Calculated properties

Al2In2Li4Se3S5 [P1, triclinic], +1% (100) biaxial strain | GGA-PBEsol | hole mass (harmonic mean over directions) 0.613 m_e | energy relative to the unstrained cell 0.995 meV/atom | mean in-plane stress, positive in tension 0.794 GPa
GaMnAu4 [Cmmm, orthorhombic] | r2SCAN+rVV10 | density of states within about 0.2 eV of the Fermi level 0.276 states/eV per atom | spin polarisation near the Fermi level -5.59 % | largest spin moment on one atom 4.195 μB
TiIn2F6 [C2/m, monoclinic] | GGA-PBEsol | electron effective mass 1.40 m_e
Ni12Fe3Mn [P4/mmm, tetragonal], -0.5% [110] uniaxial strain | r²SCAN | density of states within about 0.4 eV of the Fermi level 0.547 states/eV per atom | spin polarisation near the Fermi level -47.11 % | largest spin moment on one atom 3.653 μB | energy relative to the unstrained cell 0.258 meV/atom | uniaxial stress, positive in tension -1.494 GPa
MnNb2Zr [P4/mmm, tetragonal] | HSE (remark: doubtful: it includes the strain energy of another functional's geometry) | formation energy 0.4 eV/atom
Ga4InAlAg2La2 [Pmm2, orthorhombic] | WC | formation energy -0.5 eV/atom
GaInPSb [P3m1, trigonal] | GGA-PBEsol | volume 27 Å³/atom
Cd3Mg2Se4Te [Imm2, orthorhombic] | WC (remark: doubtful) | hole mass (harmonic mean over directions) 0.314 m_e
C7H3ClN2O2 [P-1, triclinic] | DFT-LDA (remark: doubtful) | hole mass (harmonic mean over directions) 3.655 m_e
ScCuS2 [I-42d, tetragonal] | r²SCAN | formation energy -1.4 eV/atom
BiBa4Te2Br [I4/mmm, tetragonal] | r²SCAN | hole mass (harmonic mean over directions) 0.372 m_e | shear modulus (Hill average) 16.16 GPa | Young's modulus (Hill average) 40.48 GPa | elastic constant C11 69.49 GPa | elastic constant C12 8.26 GPa
niobium dioxide [C2/m, monoclinic] | revTPSS | density of states within about 0.4 eV of the Fermi level 0.285 states/eV per atom
Y3Ir2AgIn3 [P-62m] | revTPSS | calculated band gap 0.0 eV
Pd2Ba3P4 [C2/m, monoclinic] | r²SCAN | lowest optical phonon at the zone centre (negative if imaginary) -122.0 cm⁻¹
Cu2Ta [Immm, orthorhombic] | r²SCAN (remark: without LO-TO splitting) | highest zone-center phonon 215 cm-1
PbZr2P [P6_3/mmc, hexagonal] | PET-OMat-S (machine-learned potential) (remark: without LO-TO splitting) | highest zone-center phonon 381 cm-1
CO2-III [Cmce] | PBEsol+D3 | calculated band gap 6.6 eV
NiCoFeMn [I-4m2, tetragonal] | SevenNet-l3i5 (machine-learned potential) | bulk modulus 202 GPa
Bi8O8Te3S [P4/mmm, tetragonal], strained +1.5% in shear between [110] and [001] | r²SCAN | mean distance to the nearest neighbour 2.526 Å | shortest distance from O to its first shell of neighbours 2.308 Å | longest distance from O to its first shell of neighbours 2.363 Å
Ga3InN2As2 [Cm, monoclinic], at p = 3 GPa | OFR2 | density of states within about 0.2 eV of the Fermi level 0.076 states/eV per atom
Th2NAsO [P2/m, monoclinic] | GGA-PBEsol | volume 19 Å³/atom
Na2KP [Pmmn, orthorhombic] | SCAN+rVV10 | volume 27 Å³/atom
Ag2Cu3 [I4/mmm] | PET-MAD-S 1.6 (machine-learned potential) (remark: without LO-TO splitting) | highest zone-center phonon 215 cm-1
C6H4BClF3PO2 [C2/c, monoclinic] | r2SCAN+D3(BJ) (remark: doubtful) | hole mass (harmonic mean over directions) 6.752 m_e